crystal	symmetry	method	electronic density of states near the Fermi level (within about 0.2 eV) [states/eV per atom]	average Fermi velocity [10⁵ m/s]
HfPd2Cu	P4/mmm	LAK	0.767	3.027